Calculated properties

With r²SCAN, we obtain for Ta2Ni3Pt4 (C2/m, no. 12) an Im ε_inter at ħω = 3 eV of 23 and an Im ε_inter at ħω = 5 eV of 9.0.
Calculations on LaIrIn4 (Cmcm, no. 63) with r²SCAN yield a reflectance (λ = 450 nm) of 53 %, a reflectance (λ = 550 nm) of 55 %, a reflectance (λ = 633 nm) of 59 % and a reflectance (λ = 650 nm) of 60 %.
Calculations on ScIn2Sn (P4/mmm, no. 123) with r²SCAN yield a n(Sc 3d) per atom summed over filled states of 2.0, a scandium 3d band centre (filled states only, Fermi level at zero) of -1.96 eV, a n(In 5s) per atom summed over filled states of 1.2, an indium 5s band centre (filled states only, Fermi level at zero) of -5.60 eV, a n(In 5p) per atom summed over filled states of 2.1 and an indium 5p band centre (filled states only, Fermi level at zero) of -3.76 eV.
Calculations on SrCa12Ag6 (Im-3) with r²SCAN yield a lightness in the CIE L*a*b* color space of 87, a CIE 1976 a* coordinate of 0.00, a b* value of 7 and a colour coordinate C* (CIELAB) of 7.